DFT results

When MgAl2HfO6 in I-42m is calculated with PBEsol, the formation energy is -2.97 eV/atom.
When Ge2SiC in Cm is calculated with PBE, the formation energy is 0.48 eV/atom.
We ran PBE on Zr6TiGeO16 in C2 and found that its formation energy is -3.17 eV/atom.
We ran LDA on monoclinic ordered PtIrSi0.5Ge1.5 in Pm, no. 6 and found that its formation energy is -0.49 eV/atom.
When tetragonal SnHfO4 in P-4m2, no. 115 is calculated with r²SCAN (remark: doubtful: it includes the strain energy of another functional's geometry), the formation energy is -2.72 eV/atom.
When hexagonal Lu3NTe3 in P-62m, no. 189 is calculated with PET-OMat-S (machine-learned potential), the formation energy is -1.32 eV/atom.
We ran PET-OMat-S (machine-learned potential) on monoclinic Sn5C3 in Cm, no. 8 and found that its formation energy is 0.89 eV/atom.
When orthorhombic SnCuAg2 in Pmm2, no. 25 is calculated with PBE, the formation energy is 0.04 eV/atom.
We ran PET-MAD-S 1.6 (machine-learned potential) on rhombohedral Ag4AsF in R-3m, no. 166 and found that its formation energy is -0.27 eV/atom.
We ran LDA on cubic ordered SrHf0.5Zr0.5O3 in Fm-3m, no. 225 (remark: doubtful: it includes the strain energy of another functional's geometry) and found that its formation energy is -3.81 eV/atom.
When LiMgC12 in P6/mmm is calculated with LDA (remark: doubtful: it includes the strain energy of another functional's geometry), the formation energy is 0.08 eV/atom.
We ran optB88-vdW on rhombohedral Co3IrSi4 in R3, no. 146 (remark: doubtful: it includes the strain energy of another functional's geometry) and found that its formation energy is -0.47 eV/atom.
When tetragonal GeSb2S4 in I-4m2, no. 119 is calculated with r2SCAN+SOC (remark: doubtful: it includes the strain energy of another functional's geometry), the formation energy is -0.15 eV/atom.
We ran MACE-MPA-0 (machine-learned potential) on cubic SnAg4Mg in F-43m, no. 216 and found that its formation energy is -0.04 eV/atom.
We ran PBEsol on AlTi2C MAX phase and found that its formation energy is -0.76 eV/atom.
When monoclinic CdPb5Te6 in C2/m, no. 12 is calculated with PW91, the formation energy is -0.39 eV/atom.